Simulation summary

Calculations on SnAs in R3m (on the lattice of BiAs) with PBEsol yield a mean nearest-neighbour (NN) spacing of 2.829 angstrom and an average distance from the Sn site to its 3 nearest neighbors of 2.829 angstrom.
With PBEsol, we obtain for ferroelectric lithium tantalate in R3c (+2.4% biaxial strain in (112̄0), no Poisson relaxation) a mean nearest-neighbour (NN) spacing of 1.956 angstrom, a min. Li–1NN distance of 2.094 angstrom and a distance from lithium to the furthest atom in its first coordination sphere of 2.314 angstrom.
With PBEsol, we obtain for rhombohedral iron trifluoride (sheared by +3.38% between the [112̄0] and [11̄00] axes) a mean nearest-neighbour (NN) spacing of 1.932 angstrom, a min. F–1NN distance of 1.925 angstrom and a distance from fluorine to the furthest atom in its first coordination sphere of 1.946 angstrom.
With PBE, we obtain for C-type lutetium pyrosilicate (in the unit cell of In₂Si₂O₇) a mean nearest-neighbour (NN) spacing of 1.729 angstrom and an average distance from the Lu site to its 6 nearest neighbors of 2.211 angstrom.
With rev-vdW-DF2, we obtain for HfReS₂Se₂ in P6̄m2 (+3.6% biaxial strain in (0001), no Poisson relaxation) a mean nearest-neighbour (NN) spacing of 2.576 angstrom, a min. Se–1NN distance of 2.673 angstrom and a distance from selenium to the furthest atom in its first coordination sphere of 2.673 angstrom.
Calculations on Sc₄InGaN₆ in C2/m (-4.5% biaxial strain in (001), no Poisson relaxation) with PBE yield a mean nearest-neighbour (NN) spacing of 2.134 angstrom, a min. N–1NN distance of 2.099 angstrom and a distance from nitrogen to the furthest atom in its first coordination sphere of 2.306 angstrom.
With PBE+D3(BJ), we obtain for Hg₂ZnS₃ in C2 (in the unit cell of Hg₂ZnSe₃) a mean nearest-neighbour (NN) spacing of 2.398 angstrom and an average distance from the S site to its first coordination shell of 2.420 angstrom.
With PBEsol, we obtain for ordered In₀.₅Al₀.₅N in P3m1 (+4.5% biaxial strain in (0001), no Poisson relaxation) a mean nearest-neighbour (NN) spacing of 2.016 angstrom, a min. In–1NN distance of 2.145 angstrom and a distance from indium to the furthest atom in its first coordination sphere of 2.241 angstrom.
Calculations on HfZrTi₂O₈ in Pmm2 (sheared by +3% between the [001] and [010] axes) with PBEsol yield a mean nearest-neighbour (NN) spacing of 1.978 angstrom, a min. Zr–1NN distance of 2.021 angstrom and a distance from zirconium to the furthest atom in its first coordination sphere of 2.179 angstrom.
With PBEsol, we obtain for Y₄InN₅ in R3̄m (in the unit cell of Sc₄InN₅) a mean nearest-neighbour (NN) spacing of 2.246 angstrom and an average distance from the Y site to its 6 nearest neighbors of 2.263 angstrom.
Calculations on CoNi3B2 in Fmm2 (+2% uniaxial strain along [001], other dimensions held) with PBEsol yield a mean nearest-neighbour (NN) spacing of 2.111 angstrom, a min. Co–1NN distance of 2.103 angstrom and a distance from cobalt to the furthest atom in its first coordination sphere of 2.687 angstrom.
With PBE, we obtain for Sc3CoC4 in Immm (+2% biaxial strain in the (001) plane, other dimensions held) a mean nearest-neighbour (NN) spacing of 1.885 angstrom, a min. Co–1NN distance of 2.092 angstrom and a distance from cobalt to the furthest atom in its first coordination sphere of 2.092 angstrom.